Mo₆W in C2/m, No. 12
functional: PET-OMAD-S (machine-learned potential)
lowest zone-center optical phonon frequency (negative if imaginary): 104.4 cm^-1

AlAs₂B₃P₂ in R3m, No. 160
functional: PET-OMAD-S (machine-learned potential)
lowest zone-center optical phonon frequency (negative if imaginary): 87.16 cm^-1

CoCu in P6̄m2, No. 187
functional: PBEsol
lowest zone-center optical phonon frequency (negative if imaginary): 124.7 cm^-1

Ni2Cu5 in R-3m
functional: EAM (force field)
lowest zone-center optical phonon frequency (negative if imaginary): 50.57 cm^-1

Bi₃K₅Sr₂ in I4/mmm, No. 139
functional: PET-OMat-S (machine-learned potential)
lowest zone-center optical phonon frequency (negative if imaginary): 26.70 cm^-1

InN₃ScY in I4mm, No. 107
functional: PET-MAD-S 1.6+D3(BJ) (machine-learned potential)
lowest zone-center optical phonon frequency (negative if imaginary): 122.8 cm^-1

Ni₃Pd₂ in Immm, No. 71
functional: MACE-MPA-0 (machine-learned potential)
lowest zone-center optical phonon frequency (negative if imaginary): 104.2 cm^-1

IrScSi₃ in I4mm, No. 107
functional: MACE-MPA-0 (machine-learned potential)
lowest zone-center optical phonon frequency (negative if imaginary): 91.35 cm^-1

AlN₂W in P3m1, No. 156
functional: MACE-MPA-0 (machine-learned potential)
lowest zone-center optical phonon frequency (negative if imaginary): 147.0 cm^-1

L10 NiPd
functional: EAM (force field)
lowest zone-center optical phonon frequency (negative if imaginary): 167.2 cm^-1

BrCl₂CsCu in Cmcm, No. 63
functional: PBEsol
lowest zone-center optical phonon frequency (negative if imaginary): -56.15 cm^-1

Pt₂S₂Se₄Ti in Cm, No. 8
functional: PET-MAD-S 1.6+D3(BJ) (machine-learned potential)
lowest zone-center optical phonon frequency (negative if imaginary): 67.06 cm^-1

GeSb₂SeTe₃ in R3m, No. 160
functional: rev-vdW-DF2
lowest zone-center optical phonon frequency (negative if imaginary): 40.04 cm^-1

CN₄Nb₃Ta₂ in I4/mmm, No. 139
functional: PBEsol
lowest zone-center optical phonon frequency (negative if imaginary): 62.56 cm^-1

CoGeNiSi in Pmm2, No. 25
functional: SevenNet-0 (machine-learned potential)
remark: doubtful: it relaxed to a cell whose proportions differ from the given one's by over 8%
lowest zone-center optical phonon frequency (negative if imaginary): 121.7 cm^-1

As₂GaIn₂P in Imm2, No. 44
functional: PBE
lowest zone-center optical phonon frequency (negative if imaginary): 51.83 cm^-1